At the r2SCAN meta-GGA level, a self-trapped electron in Cu2WO4 (space group P-1) shows a trapping energy E_trap of 0.13 eV, a level depth from the CBM (E_CBM − E) of 0.41 eV, an energy cost of the lattice distortion of 0.28 eV and a hopping activation energy Ea of 0.09 eV.
At the r2SCAN meta-GGA level, hole self-trapping in tetragonal silver mercury gallium sulfide (AgHg2GaS4) (space group I-42m) (remark: no self-trapped carrier was found) shows a trapping energy E_trap of 0.00 eV.
At the r2SCAN meta-GGA level, hole self-trapping in orthorhombic Ge2N2O (space group Cmc21) shows a trapping energy E_trap of 0.40 eV, an Et − Ev of 1.27 eV, an energy cost of the lattice distortion of 0.87 eV and a hopping activation energy Ea of 0.13 eV.
According to r²SCAN+rVV10, hole self-trapping in hexagonal SeTe2 (space group P63mc) (remark: no self-trapped carrier was found) has a trapping energy E_trap of 0.00 eV.
At the r2SCAN meta-GGA level, a self-trapped hole in Ca2Zr3O8 (space group C2/m) shows a trapping energy E_trap of 0.78 eV, an Et − Ev of 2.16 eV, an energy cost of the lattice distortion of 1.38 eV and a hopping activation energy Ea of 0.28 eV.
At the r2SCAN meta-GGA level, hole self-trapping in trigonal calcium magnesium oxide (Ca2MgO3) (space group P-3m1) shows a trapping energy E_trap of 0.40 eV, an Et − Ev of 1.53 eV and an energy cost of the lattice distortion of 1.13 eV.
At the r²SCAN+rVV10 level, a small electron polaron in triclinic F12Sb2Sr (space group P-1) shows a trapping energy E_trap of 1.32 eV, a level depth from the CBM (E_CBM − E) of 3.46 eV, an energy cost of the lattice distortion of 2.14 eV and a hopping activation energy Ea of 0.75 eV.
At the r²SCAN+rVV10 level, a self-trapped electron in AgIn3P2Se2 (space group P-4m2) (remark: no self-trapped carrier was found) shows a trapping energy E_trap of 0.00 eV.
At the r2SCAN meta-GGA level, a small electron polaron in rhombohedral Al3NO3 (space group R-3m) (remark: no self-trapped carrier was found) shows a trapping energy E_trap of 0.00 eV.
According to r2SCAN meta-GGA, hole self-trapping in Si (elemental silicon) (remark: no self-trapped carrier was found) has a trapping energy E_trap of 0.00 eV.
At the r2SCAN meta-GGA level, hole self-trapping in monoclinic strontium copper zinc oxide (Sr9Cu2Zn4O14) (space group C2/m) shows a trapping energy E_trap of 0.60 eV, an Et − Ev of 1.33 eV, an energy cost of the lattice distortion of 0.73 eV and a hopping activation energy Ea of 0.12 eV.
According to r2SCAN meta-GGA, a small electron polaron in rhombohedral gallium aluminum oxide (GaAl3O6) (space group R-3) has a trapping energy E_trap of 0.16 eV, a level depth from the CBM (E_CBM − E) of 2.08 eV, an energy cost of the lattice distortion of 1.92 eV and a hopping activation energy Ea of 0.16 eV.
According to r2SCAN meta-GGA, a small electron polaron in monoclinic hafnium(IV) oxide has a trapping energy E_trap of 0.08 eV, a level depth from the CBM (E_CBM − E) of 0.77 eV and an energy cost of the lattice distortion of 0.69 eV.
According to r2SCAN meta-GGA, hole self-trapping in orthorhombic copper gold indium sulfide (CuAuIn2S4) (space group Fmm2) (remark: no self-trapped carrier was found) has a trapping energy E_trap of 0.00 eV.
According to r²SCAN+rVV10, hole self-trapping in monoclinic C8H20Cl4N2Pb (space group P21/c) (remark: By its imaginary polar vibration the perfect crystal would distort at 0 K, and these numbers are for the undistorted form) has a trapping energy E_trap of 0.29 eV, an Et − Ev of 1.09 eV and an energy cost of the lattice distortion of 0.80 eV.
According to r2SCAN meta-GGA, a small electron polaron in tetragonal silver copper indium sulfide (AgCuIn2S4) (space group I-42m) (remark: no self-trapped carrier was found) has a trapping energy E_trap of 0.00 eV.